Relaxed structures from a DFT study of Cd on Ga's site at the threading mixed (a+c) dislocation in GaN (P63mc)

They can include metastable forms and reference structures, such as a clean host or a free molecule. Learned potentials proposed many of the starting structures, and made any amorphous part.

The defect in the dipole's cell (CdGa335N336, charge -1), relaxed in r2SCAN:
672
Lattice="19.2073 -19.3712 2.4399 18.9034 19.3712 -3.2153 0 0 10.3674" pbc="T T T"
N 21.716 9.216 -1.773
N 16.985 11.977 -1.846
N 23.346 11.996 -1.79
N 15.572 14.822 -1.779
N 20.186 11.981 -1.748
N 18.765 14.763 -1.644
N 21.939 14.762 -1.629
Ga 28.043 7.451 -1.516
Ga 13.701 10.13 -1.515
Ga 15.304 7.277 -1.365
Ga 26.454 10.164 -1.374
N 20.639 17.536 -1.424
N 17.468 17.567 -1.433
Ga 16.907 10.107 -1.257
Ga 15.373 12.932 -1.287
Ga 24.913 7.427 -1.207
Ga 23.304 10.16 -1.178
Ga 24.944 12.916 -1.183
Ga 26.616 4.722 -1.142
Ga 18.552 7.345 -1.133
Ga 21.758 7.39 -1.085
Ga 20.122 10.131 -1.14
Ga 18.591 12.895 -1.113
Ga 21.784 12.907 -1.082
Ga 17.189 15.69 -0.979
Ga 20.332 4.612 -0.914
Ga 23.503 4.655 -0.946
Ga 20.378 15.671 -0.927
Ga 28.582 2.097 -0.823
Ga 25.437 1.933 -0.712
Ga 19.088 18.45 -0.707
Ga 35.337 0.972 -0.633
Ga 32.205 1.27 -0.634
Ga 19.134 1.823 -0.625
Ga 22.291 1.869 -0.641
Ga 30.291 -0.468 -0.541
Ga 27.318 -0.766 -0.375
N 32.566 4.782 -0.383
Ga 24.203 -0.885 -0.341
N 7.081 4.641 -0.273
Ga 12.848 0.537 -0.123
Ga 34.168 3.784 -0.125
N 10.356 4.573 -0.102
N 8.864 7.394 -0.052
Ga 9.881 0.84 0.036
Ga 6.733 0.912 0.044
Cd 29.605 -3.457 0.084
Ga 3.569 0.92 0.055
N 10.529 10.198 0.117
N 12.122 7.316 0.238
N 31.671 -4.523 0.299
Ga 16.789 -3.799 0.317
Ga 5.445 3.696 0.268
Ga 8.655 3.665 0.339
N 29.552 4.798 0.253
N 13.725 4.4 0.42
N 27.981 7.472 0.424
Ga 7.212 6.471 0.461
N 13.734 10.16 0.455
Ga 11.928 3.574 0.568
N 15.333 7.273 0.607
N 26.408 10.185 0.57
N 12.203 -4.771 0.726
Ga 31.184 4.062 0.699
Ga 10.428 6.413 0.653
N 24.891 7.42 0.739
N 16.924 10.116 0.708
N 15.385 12.956 0.679
Ga 15.4 -6.588 0.832
Ga 31.342 -6.357 0.831
N 26.591 4.691 0.801
N 18.567 7.328 0.83
N 20.119 10.134 0.817
N 23.281 10.169 0.772
N 18.582 12.914 0.847
N 24.899 12.947 0.766
N 10.645 -7.435 0.882
N 17.125 4.5 0.932
Ga 29.607 6.6 0.874
N 21.759 7.376 0.869
Ga 12.084 9.202 0.889
N 21.757 12.929 0.871
N 33.499 -1.684 1.001
N 20.357 4.581 1.046
N 23.517 4.626 1.005
Ga 13.675 6.286 1.034
N 17.147 15.722 0.981
N 20.335 15.704 1.029
N 28.641 2 1.131
Ga 28.02 9.273 1.055
Ga 13.701 12.048 1.116
N 7.555 -7.385 1.234
Ga 13.846 -4.062 1.186
N 25.485 1.876 1.248
Ga 15.283 9.166 1.21
N 19.045 18.492 1.248
Ga 12.278 -6.584 1.333
N 9.228 -4.665 1.267
Ga 33.184 -3.591 1.277
N 35.355 1.023 1.327
N 32.229 1.328 1.307
N 19.16 1.78 1.333
N 22.323 1.836 1.316
Ga 26.503 6.532 1.303
Ga 24.881 9.25 1.338
N 30.298 -0.567 1.395
N 16.004 1.637 1.354
Ga 28.192 3.828 1.389
Ga 16.954 6.395 1.412
Ga 18.515 9.197 1.415
Ga 16.941 11.979 1.371
Ga 23.345 11.993 1.444
Ga 15.451 14.796 1.428
Ga 10.695 -9.24 1.495
N 6.167 -4.607 1.498
Ga 23.371 6.48 1.514
Ga 21.72 9.225 1.458
Ga 20.164 11.976 1.479
N 11.201 -1.986 1.565
N 24.236 -0.924 1.614
N 27.385 -0.871 1.584
Ga 15.594 3.511 1.586
Ga 20.191 6.449 1.55
Ga 18.712 14.744 1.578
Ga 21.91 14.747 1.601
N 8.06 -1.849 1.686
N 14.759 -1.367 1.705
N 17.897 -1.058 1.721
N 21.073 -0.965 1.655
Ga 35.142 -0.866 1.744
Ga 18.806 3.651 1.744
Ga 25.134 3.733 1.668
Ga 9.167 -6.504 1.779
N 4.901 -1.831 1.764
N 12.829 0.568 1.807
Ga 21.994 3.698 1.762
N 34.143 3.864 1.809
Ga 17.427 17.532 1.788
Ga 20.603 17.513 1.803
Ga 10.833 -3.824 1.85
N 23.03 -3.711 1.936
Ga 32.115 -0.61 1.857
N 19.87 -3.75 2.017
N 26.261 -3.681 1.967
N 3.596 0.943 2.011
N 6.758 0.94 1.999
N 9.896 0.882 1.987
Ga 23.964 0.948 2.029
Ga 27.151 1.017 1.959
Ga 30.34 1.425 1.992
N 23.07 -14.726 2.127
Ga 7.771 -3.708 2.136
Ga 17.665 0.83 2.103
Ga 20.801 0.91 2.072
Ga 33.839 2.007 2.117
N 19.901 -14.722 2.192
N 21.623 -6.488 2.185
N 24.82 -6.462 2.162
N 5.471 3.72 2.226
N 21.631 -11.981 2.272
N 24.829 -11.971 2.258
N 23.271 -9.226 2.262
N 26.489 -9.204 2.326
N 28.068 -6.42 2.315
N 16.768 -3.883 2.253
Ga 4.639 -3.691 2.259
Ga 25.887 -1.8 2.347
Ga 29.081 -1.728 2.342
Ga 14.651 0.576 2.251
N 8.685 3.699 2.301
N 16.785 -14.655 2.381
N 18.476 -11.968 2.432
N 20.095 -9.247 2.359
N 18.474 -6.539 2.371
N 29.649 -3.633 2.373
Ga 19.552 -1.884 2.435
Ga 22.716 -1.84 2.372
Ga 12.877 -1.401 2.407
Ga 9.706 -1.003 2.388
N 7.235 6.489 2.422
Ga 19.609 -18.452 2.527
Ga 16.389 -2.036 2.532
Ga 3.35 -0.923 2.494
Ga 6.522 -0.93 2.455
N 11.958 3.596 2.525
N 31.071 3.776 2.517
N 16.939 -9.256 2.618
N 10.464 6.43 2.62
Ga 21.476 -15.685 2.727
Ga 21.494 -4.621 2.683
Ga 24.684 -4.581 2.651
Ga 11.562 1.7 2.72
Ga 2.043 1.846 2.736
Ga 8.384 1.819 2.731
Ga 5.212 1.852 2.716
Ga 18.337 -15.678 2.836
N 15.336 -11.936 2.75
Ga 23.244 -7.367 2.84
N 15.341 -6.561 2.771
N 31.361 -6.332 2.783
Ga 27.978 -4.517 2.79
N 29.545 6.547 2.811
Ga 20.064 -12.92 2.942
Ga 23.224 -12.907 2.856
Ga 21.7 -10.152 2.938
Ga 24.877 -10.124 2.916
Ga 20.092 -7.409 2.949
Ga 26.45 -7.324 2.895
Ga 18.389 -4.684 2.855
Ga 7.1 4.617 2.949
Ga 32.674 4.69 2.86
N 12.118 9.197 2.863
Ga 28.087 -10.111 3.048
N 13.788 -9.24 3.009
N 13.727 -3.781 3.004
N 13.735 6.296 3.012
N 27.971 9.247 2.996
Ga 18.555 -10.163 3.118
Ga 10.359 4.534 3.11
N 13.725 12.063 3.089
Ga 16.94 -12.886 3.176
N 12.204 -11.894 3.194
Ga 16.971 -7.44 3.234
Ga 29.685 -7.278 3.165
N 33.131 -3.542 3.231
N 26.446 6.494 3.247
Ga 8.853 7.387 3.165
N 15.314 9.167 3.181
N 12.216 -6.527 3.273
Ga 15.318 -4.722 3.328
N 28.093 3.751 3.325
N 24.853 9.236 3.284
Ga 10.493 10.209 3.334
N 16.963 11.992 3.339
Ga 15.415 -10.145 3.446
N 10.638 -9.206 3.437
Ga 31.308 -4.392 3.359
N 16.98 6.377 3.378
Ga 12.08 7.302 3.447
N 18.529 9.193 3.376
N 21.713 9.217 3.411
N 20.177 11.985 3.436
N 23.342 11.997 3.394
N 15.477 14.841 3.401
N 15.536 3.519 3.526
Ga 29.698 4.747 3.493
N 20.179 6.427 3.507
N 23.335 6.453 3.464
N 18.736 14.768 3.539
Ga 13.83 -12.807 3.59
N 25.061 3.691 3.612
N 21.929 14.763 3.555
Ga 13.842 -7.446 3.669
N 9.107 -6.463 3.722
N 35.106 -0.819 3.697
N 18.763 3.621 3.702
N 21.94 3.659 3.715
Ga 13.761 4.42 3.655
Ga 28.043 7.45 3.667
Ga 13.683 10.164 3.654
N 17.45 17.571 3.748
N 10.736 -3.74 3.786
N 32.076 -0.572 3.796
Ga 15.299 7.288 3.815
Ga 26.453 10.163 3.809
N 20.631 17.536 3.76
Ga 12.267 -10.109 3.866
N 27.063 0.996 3.912
N 30.281 1.362 3.928
Ga 16.899 10.117 3.925
Ga 15.345 12.95 3.895
Ga 12.352 -4.729 3.972
N 20.741 0.862 4.024
N 23.89 0.901 3.984
Ga 26.616 4.72 4.041
Ga 18.549 7.349 4.05
Ga 24.913 7.427 3.976
Ga 20.119 10.133 4.043
Ga 23.302 10.16 4.005
Ga 24.943 12.916 4.001
Ga 10.71 -7.418 4.126
N 7.704 -3.659 4.082
N 17.613 0.789 4.052
N 33.839 2.09 4.065
Ga 17.082 4.553 4.144
Ga 21.757 7.39 4.098
Ga 18.58 12.899 4.07
Ga 21.78 12.908 4.101
N 4.586 -3.652 4.21
Ga 33.453 -1.743 4.212
N 14.612 0.548 4.184
Ga 23.504 4.652 4.236
Ga 17.151 15.697 4.19
N 22.646 -1.891 4.324
N 25.801 -1.847 4.297
N 28.931 -1.72 4.284
N 12.822 -1.328 4.343
N 9.646 -0.952 4.348
Ga 20.332 4.613 4.269
Ga 20.364 15.672 4.254
N 19.493 -1.939 4.389
N 3.3 -0.882 4.449
N 6.465 -0.884 4.411
Ga 28.581 2.091 4.364
N 19.632 -18.421 4.484
Ga 7.579 -7.387 4.476
Ga 9.257 -4.692 4.511
N 16.383 -2.115 4.482
Ga 32.195 1.258 4.546
Ga 22.292 1.867 4.542
Ga 25.442 1.923 4.467
Ga 19.078 18.449 4.476
N 21.429 -4.666 4.634
N 24.617 -4.624 4.607
Ga 35.329 0.968 4.55
Ga 15.982 1.713 4.576
Ga 19.134 1.823 4.558
N 21.495 -15.662 4.68
Ga 6.157 -4.623 4.734
N 27.87 -4.567 4.745
Ga 30.293 -0.499 4.66
N 11.498 1.782 4.677
N 1.997 1.887 4.69
N 5.169 1.891 4.671
N 8.345 1.866 4.687
N 18.344 -15.645 4.786
N 23.234 -12.892 4.811
N 23.216 -7.389 4.796
N 18.306 -4.742 4.8
Ga 11.148 -2.074 4.798
Ga 24.203 -0.888 4.842
Ga 27.317 -0.784 4.802
N 32.57 4.789 4.798
N 20.057 -12.903 4.892
N 21.684 -10.152 4.89
N 24.881 -10.125 4.873
N 20.043 -7.431 4.896
N 26.443 -7.348 4.861
Ga 8.027 -1.884 4.913
Ga 14.732 -1.285 4.942
Ga 17.877 -0.996 4.943
Ga 21.048 -0.926 4.881
N 7.081 4.642 4.911
N 28.114 -10.11 5.015
Ga 4.868 -1.854 4.993
N 16.912 -12.863 5.117
N 18.519 -10.163 5.063
N 29.722 -7.283 5.142
Ga 12.847 0.537 5.06
Ga 34.165 3.781 5.058
N 10.355 4.575 5.082
N 8.866 7.4 5.133
Ga 18.089 -17.51 5.242
N 16.901 -7.471 5.177
Ga 19.856 -3.711 5.248
Ga 22.999 -3.678 5.16
Ga 26.188 -3.631 5.183
Ga 9.881 0.84 5.22
Ga 3.567 0.919 5.239
Ga 6.732 0.912 5.228
N 15.199 -4.813 5.266
N 31.322 -4.375 5.346
N 10.536 10.217 5.307
Ga 19.952 -14.758 5.427
Ga 23.105 -14.751 5.356
N 15.361 -10.158 5.387
Ga 21.624 -6.461 5.417
Ga 24.802 -6.427 5.392
Ga 29.422 -3.523 5.381
N 29.551 4.808 5.431
N 12.122 7.319 5.421
N 13.768 -12.836 5.529
Ga 21.662 -11.991 5.505
Ga 24.84 -11.975 5.483
Ga 23.278 -9.213 5.491
Ga 26.475 -9.186 5.547
Ga 28.018 -6.373 5.546
Ga 16.79 -3.8 5.5
Ga 5.445 3.697 5.452
Ga 8.654 3.665 5.522
Ga 16.856 -14.712 5.622
Ga 20.122 -9.239 5.595
N 13.767 -7.479 5.609
Ga 18.497 -6.51 5.611
N 13.723 4.401 5.603
Ga 7.213 6.474 5.645
N 27.98 7.476 5.607
N 13.739 10.153 5.628
Ga 18.528 -11.989 5.67
N 12.206 -10.134 5.805
Ga 11.927 3.575 5.751
Ga 10.428 6.415 5.836
N 15.333 7.271 5.788
N 26.408 10.187 5.753
Ga 16.988 -9.267 5.86
Ga 31.284 -6.255 5.938
N 12.203 -4.771 5.91
Ga 31.186 4.082 5.879
N 24.889 7.425 5.922
N 16.925 10.115 5.891
N 24.9 12.948 5.949
N 15.398 12.961 5.868
Ga 15.404 -11.971 5.991
Ga 15.4 -6.588 6.016
N 26.585 4.703 5.982
N 18.566 7.328 6.012
N 20.12 10.134 5.999
N 23.281 10.17 5.955
N 18.588 12.916 6.03
N 10.645 -7.435 6.065
N 17.123 4.5 6.114
Ga 29.607 6.607 6.057
N 21.757 7.379 6.052
Ga 12.084 9.204 6.074
N 21.759 12.929 6.055
N 33.462 -1.663 6.18
N 20.354 4.583 6.229
N 23.51 4.633 6.186
Ga 13.674 6.286 6.217
Ga 28.021 9.276 6.239
N 17.183 15.732 6.152
N 20.346 15.706 6.21
Ga 13.846 -9.27 6.253
N 28.631 2.028 6.313
Ga 13.74 12.003 6.303
Ga 12.274 -11.933 6.436
N 7.553 -7.385 6.418
Ga 13.846 -4.062 6.37
Ga 33.068 -3.551 6.413
N 25.464 1.901 6.422
Ga 15.29 9.157 6.393
N 19.052 18.494 6.43
Ga 12.278 -6.584 6.517
N 9.227 -4.666 6.451
N 35.353 1.024 6.51
N 32.233 1.356 6.485
N 16.002 1.637 6.537
N 19.157 1.781 6.516
N 22.314 1.841 6.498
Ga 26.501 6.54 6.487
Ga 24.881 9.252 6.522
N 30.277 -0.482 6.575
Ga 28.189 3.851 6.569
Ga 16.955 6.393 6.596
Ga 18.517 9.195 6.598
Ga 21.72 9.226 6.641
Ga 16.954 11.973 6.556
Ga 23.346 11.993 6.628
Ga 15.534 14.798 6.622
Ga 10.695 -9.24 6.679
N 6.163 -4.606 6.682
N 11.2 -1.986 6.749
N 27.294 -0.789 6.732
Ga 20.19 6.45 6.734
Ga 23.369 6.485 6.698
Ga 20.168 11.975 6.663
N 21.062 -0.962 6.837
N 24.208 -0.911 6.795
Ga 15.594 3.511 6.77
Ga 25.125 3.749 6.849
Ga 18.733 14.745 6.762
Ga 21.917 14.747 6.785
N 4.897 -1.831 6.948
N 8.058 -1.85 6.87
N 14.757 -1.368 6.888
N 17.892 -1.057 6.904
Ga 35.123 -0.865 6.925
Ga 18.804 3.651 6.927
Ga 21.99 3.702 6.946
Ga 9.167 -6.505 6.962
Ga 10.832 -3.824 7.034
Ga 32.088 -0.581 7.046
N 12.828 0.567 6.99
N 34.144 3.87 6.993
Ga 17.439 17.537 6.975
Ga 20.608 17.514 6.987
N 23.002 -3.708 7.115
N 26.168 -3.654 7.131
Ga 27.12 1.069 7.142
N 18.044 -17.46 7.196
N 19.86 -3.75 7.199
N 3.594 0.942 7.194
N 6.757 0.939 7.182
N 9.895 0.881 7.171
Ga 23.954 0.959 7.211
Ga 30.346 1.479 7.18
N 23.07 -14.725 7.311
Ga 7.769 -3.709 7.32
N 29.315 -3.448 7.259
Ga 17.662 0.83 7.286
Ga 20.796 0.912 7.255
Ga 33.843 2.014 7.299
N 19.9 -14.722 7.376
N 24.829 -11.969 7.441
N 23.271 -9.226 7.445
N 21.621 -6.489 7.37
N 24.816 -6.458 7.351
N 16.765 -3.883 7.436
Ga 4.634 -3.691 7.442
Ga 28.965 -1.59 7.441
Ga 14.65 0.576 7.434
N 5.47 3.719 7.41
N 21.631 -11.981 7.456
N 20.094 -9.248 7.543
N 26.49 -9.198 7.508
N 28.068 -6.404 7.501
Ga 25.854 -1.776 7.532
N 8.685 3.698 7.485
N 16.783 -14.657 7.565
N 18.476 -11.969 7.615
N 18.473 -6.539 7.555
Ga 19.545 -1.884 7.619
Ga 22.7 -1.837 7.554
Ga 12.876 -1.402 7.591
Ga 9.705 -1.004 7.572
Ga 6.52 -0.93 7.639
N 7.235 6.488 7.605
Ga 19.605 -18.454 7.711
Ga 16.387 -2.037 7.716
Ga 3.346 -0.924 7.677
N 11.958 3.594 7.708
N 31.066 3.786 7.693
N 16.939 -9.256 7.802
Ga 24.642 -4.575 7.841
N 10.465 6.428 7.803
Ga 21.475 -15.685 7.91
N 15.338 -11.934 7.933
N 31.397 -6.311 7.942
Ga 21.479 -4.622 7.868
Ga 27.872 -4.469 7.938
Ga 11.561 1.699 7.903
Ga 2.042 1.845 7.919
Ga 8.384 1.818 7.914
Ga 5.211 1.851 7.899
Ga 18.335 -15.68 8.02
Ga 23.225 -12.907 8.04
Ga 23.242 -7.368 8.025
N 15.341 -6.56 7.955
Ga 18.383 -4.684 8.04
Ga 32.674 4.689 8.045
N 29.545 6.549 7.995
N 12.123 9.191 8.046
Ga 20.064 -12.92 8.126
Ga 21.7 -10.153 8.123
Ga 24.879 -10.122 8.099
Ga 20.091 -7.41 8.133
Ga 26.453 -7.317 8.088
Ga 7.1 4.616 8.132
Ga 28.09 -10.101 8.231
N 13.789 -9.239 8.193
N 13.726 -3.78 8.187
N 13.736 6.292 8.195
N 27.972 9.248 8.18
Ga 18.555 -10.164 8.301
Ga 10.359 4.532 8.294
Ga 8.854 7.385 8.348
N 13.772 12.002 8.272
Ga 16.939 -12.888 8.359
N 12.206 -11.891 8.377
Ga 16.97 -7.441 8.418
Ga 29.688 -7.248 8.351
N 33.22 -3.518 8.392
N 26.446 6.497 8.431
N 15.328 9.147 8.364
N 12.216 -6.527 8.456
Ga 15.317 -4.722 8.513
N 28.094 3.762 8.506
N 24.854 9.237 8.468
Ga 10.495 10.208 8.511
Ga 15.416 -10.144 8.63
N 10.639 -9.204 8.62
N 16.985 6.37 8.562
N 23.335 6.456 8.648
Ga 12.08 7.297 8.63
N 18.536 9.187 8.559
N 15.537 3.518 8.71
Ga 29.699 4.75 8.681
N 20.182 6.426 8.691
Ga 13.832 -12.802 8.774
Ga 31.703 -4.599 8.791
N 25.058 3.7 8.796
Ga 13.762 4.417 8.839
Ga 13.842 -7.446 8.853
N 9.107 -6.462 8.905
N 35.117 -0.815 8.88
N 18.764 3.619 8.886
N 21.94 3.66 8.9
Ga 12.268 -10.107 9.049
N 10.737 -3.74 8.969
N 32.084 -0.563 8.983
N 27.051 1.027 9.101
N 30.309 1.414 9.127
Ga 12.352 -4.728 9.155
N 17.613 0.789 9.236
N 20.74 0.863 9.208
N 23.888 0.908 9.168
Ga 10.711 -7.417 9.31
N 7.705 -3.659 9.265
N 28.897 -1.552 9.34
N 33.849 2.095 9.25
Ga 17.084 4.55 9.329
N 4.59 -3.651 9.393
Ga 33.469 -1.72 9.413
N 14.612 0.548 9.368
N 22.644 -1.888 9.509
N 25.801 -1.832 9.489
N 12.822 -1.328 9.527
N 9.647 -0.952 9.531
N 19.492 -1.938 9.573
N 3.303 -0.881 9.632
N 6.466 -0.884 9.595
N 19.629 -18.422 9.667
Ga 7.58 -7.386 9.659
Ga 9.257 -4.692 9.695
N 16.383 -2.115 9.666
N 21.423 -4.664 9.82
N 24.598 -4.617 9.8
Ga 15.982 1.712 9.76
N 21.494 -15.663 9.864
Ga 6.159 -4.623 9.918
N 27.773 -4.607 9.867
N 11.499 1.781 9.861
N 2 1.888 9.873
N 5.17 1.891 9.854
N 8.346 1.865 9.871
N 18.343 -15.645 9.969
N 23.233 -12.894 9.994
N 23.214 -7.39 9.979
N 26.439 -7.364 10.048
N 18.304 -4.742 9.984
Ga 11.149 -2.074 9.982
N 20.057 -12.904 10.075
N 21.683 -10.153 10.074
N 24.879 -10.129 10.057
N 20.043 -7.431 10.08
Ga 8.028 -1.883 10.097
Ga 14.731 -1.285 10.126
Ga 17.877 -0.996 10.127
Ga 21.047 -0.925 10.066
N 18.519 -10.162 10.246
N 28.116 -10.111 10.198
Ga 4.871 -1.853 10.176
N 16.913 -12.861 10.301
N 29.741 -7.27 10.324
Ga 22.992 -3.675 10.347
Ga 18.087 -17.511 10.425
N 16.901 -7.471 10.36
N 15.198 -4.813 10.45
Ga 19.853 -3.71 10.433
Ga 26.194 -3.637 10.363
Ga 23.105 -14.753 10.54
Ga 19.952 -14.758 10.61
N 15.361 -10.158 10.571
Ga 21.624 -6.461 10.6
Ga 24.803 -6.426 10.569
N 13.768 -12.836 10.714
Ga 21.662 -11.991 10.688
Ga 24.838 -11.978 10.667
Ga 23.278 -9.214 10.674
Ga 26.474 -9.192 10.731
Ga 28.012 -6.35 10.709
Ga 16.857 -14.709 10.805
Ga 20.122 -9.239 10.779
N 13.767 -7.479 10.793
Ga 18.497 -6.51 10.795
Ga 18.528 -11.988 10.854
N 12.206 -10.133 10.989
Ga 16.988 -9.267 11.044
Ga 15.405 -11.971 11.175
Ga 13.847 -9.27 11.437
Ga 12.274 -11.932 11.62
N 18.049 -17.458 12.379
